Calculated properties

Crystal; Case; Method; Remark; Standard Gibbs free energy change at 25 °C [kJ/mol]
aqueous conversion of [WO2(C6H6O7)(OH)]⁻ (distorted octahedral, singlet, ligand bound by 1 alcohol O and 2 carboxyl O, protonated at carboxyl O ×2) to [WO(C6H5O7)(OH)2]⁻ (octahedral, singlet, ligand bound by 1 alcohol O and 2 carboxyl O, protonated at carboxyl O); "balanced by liquid water; ligand, in any protonation state: citrate"; ωB97M-V/SMD//B3LYP-D4 with no outer waters; not checked against measurements; -3.7
aqueous conversion of C4H5O4⁻ (singlet, protonated at carboxyl O) to C4H5O4⁻ (singlet, closed by a hydrogen bond from an acidic OH to another of its oxygens, protonated at carboxyl O); ligand, in any protonation state: succinate; LC-ωPBE-D3(BJ)/SMD//B3LYP-D4 with no outer waters; not checked against measurements; -21.0
aqueous conversion of [Sn(NH3)3(H2O)2]²⁺ (roughly square pyramidal, singlet) to [Sn(NH3)3]²⁺ (trigonal pyramidal, singlet); equation balanced using liquid H2O; ωB97M-V/SMD//B3LYP-D4 with no outer waters; not checked against measurements; -4.9
aqueous conversion of [Zn(C2H3N3)2(H2O)4]²⁺ (octahedral, singlet, ligand bound by 2 ring N, protonated at ring N ×2) to [Zn(C2H3N3)2(H2O)3]²⁺ (trigonal bipyramidal, singlet, ligand bound by 2 ring N, protonated at ring N ×2); "balanced by liquid water; ligand, in any protonation state: 1,2,4-triazole"; ωB97M-V/SMD//B3LYP-D4 with no outer waters; not checked against measurements; -1.5
aqueous conversion of [Y(HO2)3(H2O)3] (roughly capped square antiprismatic, singlet, ligand bound by 3 O and 3 OH, protonated at coordinated O ×3) to [Y(HO2)3(H2O)2] (dodecahedral, singlet, ligand bound by 3 O and 3 OH, protonated at coordinated O ×3); "balanced by liquid water; ligand, in any protonation state: peroxide"; ωB97M-V/SMD//B3LYP-D4 with no outer waters; not checked against measurements; 9.2
the aqueous conversion of [Pb(NH2OH)(OH)(H2O)4]⁺ (distorted pentagonal pyramidal, singlet, ligand bound by 1 amine N, protonated at O on N) to [Pb(NH2OH)(OH)(H2O)2]⁺ (seesaw, singlet, ligand bound by 1 amine N, protonated at O on N); "balanced by liquid water; ligand, in any protonation state: hydroxylamine"; LC-ωPBE-D3(BJ)/SMD//B3LYP-D4 with no outer waters; not checked against measurements; -30.7
aqueous conversion of [Sb(NO3)(OH)2(H2O)2] (distorted square pyramidal, singlet, ligand bound by 1 O) to [Sb(NO3)(OH)2(H2O)] (seesaw, singlet, ligand bound by 1 O); "balanced by liquid water; ligand, in any protonation state: nitrate"; r²SCAN-D4/SMD//B3LYP-D4 with no outer waters; not checked against measurements; -21.0
the aqueous conversion of [Ta(C7H3NO4)(OH)3(H2O)] (pentagonal bipyramidal, singlet, ligand bound by 2 carboxyl O and 1 ring N) to [Ta(C7H3NO4)(OH)3] (octahedral, singlet, ligand bound by 2 carboxyl O and 1 ring N); "balanced by liquid water; ligand, in any protonation state: dipicolinate"; PBE0-D3(BJ)/SMD//B3LYP-D4 with no outer waters; not checked against measurements; 16.2
aqueous conversion of [TiO(H3SiO4)2(H2O)3] (distorted octahedral, singlet, ligand bound by 2 O, protonated at O ×6) to [Ti(H3SiO4)2(OH)2(H2O)] (trigonal bipyramidal, singlet, ligand bound by 2 O, protonated at O ×6); "balanced by liquid water; ligand, in any protonation state: silicate"; ωB97M-V/SMD//B3LYP-D4 with no outer waters; not checked against measurements; -13.0
aqueous conversion of [TaO(NH3)(OH)3(H2O)] (distorted octahedral, singlet) to [Ta(NH3)(OH)5] (octahedral, singlet); equation balanced using liquid H2O; r²SCAN-D4/SMD//B3LYP-D4 with no outer waters; not checked against measurements; -9.5
aqueous conversion of [Hf(O2)(OH)4(H2O)]²⁻ (distorted pentagonal bipyramidal, singlet, ligand bound by 2 O) to [Hf(O2)(OH)4]²⁻ (trigonal prismatic, singlet, ligand bound by 2 O); "balanced by liquid water; ligand, in any protonation state: peroxide"; LC-ωPBE-D3(BJ)/SMD//B3LYP-D4 with no outer waters; not checked against measurements; -10.7
the aqueous conversion of [Hf(NO3)(OH)(H2O)5]²⁺ (dodecahedral, singlet, ligand bound by 2 O) to [Hf(NO3)(OH)(H2O)6]²⁺ (tricapped trigonal prismatic, singlet, ligand bound by 2 O); "balanced by liquid water; ligand, in any protonation state: nitrate"; ωB97M-V/SMD//B3LYP-D4 with 12 explicit outer waters and a learned potential's vibrations; "not checked against measurements; unsure by about 10 kJ/mol"; 8.0
aqueous conversion of [Ta(C3H7NO2)(OH)5] (octahedral, singlet, ligand bound by 1 carboxyl O, protonated at amine N) to [Ta(C3H6NO2)(OH)4] (octahedral, singlet, ligand bound by 1 amine N and 1 carboxyl O); "balanced by liquid water; ligand, in any protonation state: β-alaninate"; PBE0-D3(BJ)/SMD//B3LYP-D4 with no outer waters; not checked against measurements; -11.4
the aqueous conversion of [Ce(SO4)2(H2O)5] (distorted capped square antiprismatic, singlet, ligand bound by 4 sulfuryl O) to [Ce(SO4)2(H2O)4] (dodecahedral, singlet, ligand bound by 4 sulfuryl O); "balanced by liquid water; ligand, in any protonation state: sulfate"; ωB97M-V/SMD//B3LYP-D4 with no outer waters; not checked against measurements; 8.3
aqueous conversion of [MoO2(C2H3O2)(OH)(H2O)2] (distorted octahedral, singlet, ligand bound by 1 carboxyl O) to [MoO2(C2H3O2)(OH)] (trigonal bipyramidal, singlet, ligand bound by 2 carboxyl O); "balanced by liquid water; ligand, in any protonation state: acetate"; PBE0-D3(BJ)/SMD//B3LYP-D4 with no outer waters; not checked against measurements; -7.2
aqueous conversion of [Ni(C2H8N2)2(H2O)2]²⁺ (octahedral, triplet, ligand bound by 4 amine N) to [Ni(C2H8N2)2]²⁺ (square planar, singlet, ligand bound by 4 amine N); "balanced by liquid water; ligand, in any protonation state: ethylenediamine"; r²SCAN-D4/SMD//B3LYP-D4 with no outer waters; not checked against measurements; 22.8